r²SCAN+rVV10 run on NbSeS [P-3m1], (0001) surface, another cut finished: vacuum work function = 5.9 eV
DFT (r2SCAN) run on Fe3Ge2 [R-3m], (01-12) surface finished: vacuum work function = 4.6 eV
DFT (r2SCAN) run on Sc2RuRh [Fm-3m], (111) surface finished: vacuum work function = 3.7 eV
DFT (r2SCAN) run on Ga3Hf5 [P6_3/mcm], (11-22) surface finished: vacuum work function = 4.0 eV
DFT (r2SCAN) run on VEu2O4 [I4/mmm], (211) surface finished: vacuum work function = 2.4 eV
DFT (r2SCAN) run on Al3ZnHf2 [P6_3/mmc], (11-22) surface finished: vacuum work function = 4.1 eV
DFT (r2SCAN) run on GaPd4Si [Pnma], (001) surface finished: vacuum work function = 4.6 eV
DFT (r2SCAN) run on ZnNi2Ba [Pmma], (001) surface, no spin finished: vacuum work function = 2.2 eV
r²SCAN+rVV10 run on Co3Ga2Ge2 [Immm], (011) surface finished: vacuum work function = 4.7 eV
DFT (r2SCAN) run on delta-tantalum nitride, (100) surface finished: vacuum work function = 2.9 eV; vs expt.: TaN (phase not stated): work function 4.3 eV (film, approximate, gate metal)
DFT (r2SCAN) run on Yb5Si3 [I4/mcm], (102) surface finished: vacuum work function = 3.2 eV
r²SCAN+rVV10 run on Sn2Ba3 [P4/mbm], (301) surface finished: vacuum work function = 2.7 eV
DFT (r2SCAN) run on Cu2PtGa [P4/mmm], (111) surface finished: vacuum work function = 4.9 eV
DFT (r2SCAN) run on TiNiSi-type CoMnSi, (101) surface finished: vacuum work function = 4.4 eV
DFT (r2SCAN) run on Pt3Ac4Te [P6_3/mmc], (0001) surface finished: vacuum work function = 4.7 eV
DFT (r2SCAN) run on In2Ti5 [C2/m], (112) surface finished: vacuum work function = 4.3 eV
DFT (r2SCAN) run on Al3Os2 [I4/mmm], (001) surface finished: vacuum work function = 3.2 eV
DFT (r2SCAN) run on RuTa2 [I4/mmm], (105) surface finished: vacuum work function = 4.0 eV
DFT (r2SCAN) run on Sn3Ni4Si [P2_1/m], (001) surface, no spin finished: vacuum work function = 4.4 eV
DFT (r2SCAN) run on CaPtAl6 [P4/mmm], (001) surface finished: vacuum work function = 3.4 eV
DFT (r2SCAN) run on Au3Mg2Ba [P6/mmm], (20-21) surface finished: vacuum work function = 3.0 eV
DFT (r2SCAN) run on MoNb [Cmmm], (101) surface finished: vacuum work function = 3.9 eV
r²SCAN+rVV10 run on AgNi2La2 [Immm], (011) surface, no spin finished: vacuum work function = 3.2 eV
DFT (r2SCAN) run on MoGaGe [P3212], (0001) surface finished: vacuum work function = 4.2 eV